Calculated properties

IrPdP (P4/nmm) | HSE | computed electronic band gap E_g with SOC included: 0.00 eV
epsilon-Cu3Sn (Cmcm) | r²SCAN | computed electronic band gap E_g with SOC included: 0.00 eV [experiment: Cu3Sn (phase not stated): band gap = 0 eV (a metal, no gap)]
Mg4Pd2CuAu (R-3m) | r²SCAN | computed electronic band gap E_g with SOC included: 0.00 eV
YAgSn (P63mc) | HSE | computed electronic band gap E_g with SOC included: 0.00 eV
Hf4CoGe (P4/mcc) | r²SCAN | computed electronic band gap E_g with SOC included: 0.00 eV
EuAmV2O8 (I-4m2) | r²SCAN | computed electronic band gap E_g with SOC included: 0.00 eV
RhIr2O6 (P321) | r²SCAN | computed electronic band gap E_g with SOC included: 0.00 eV
Pt2GaTe3 (P-3m1) | r2SCAN+rVV10 | computed electronic band gap E_g with SOC included: 0.00 eV
Y8GeTe4Se3 (R-3m) | HSE | computed electronic band gap E_g with SOC included: 0.00 eV
SrLa4Al4TiO15 (Cmmm) | HSE | computed electronic band gap E_g with SOC included: 4.22 eV
MgCuBi (P63mc) | r²SCAN | computed electronic band gap E_g with SOC included: 0.00 eV
Rb2YUS4 (P2/m) | r2SCAN+rVV10 | computed electronic band gap E_g with SOC included: 0.00 eV